compound; symmetry; theory; remark; conduction-band effective mass [m_0]
cristobalite-like GeSe2; I-42d; WC; -; 0.51
tetragonal K₅AgO₂Te; P4/mmm; AK13; doubtful; 1.44
tetragonal Sr₂AlBiO₆; I4/m; r2SCAN+D3(BJ); -; 0.38
orthorhombic ordered Sc₀.₆₂₅In₀.₃₇₅N; Pmmm; GGA-PBEsol; -; 0.30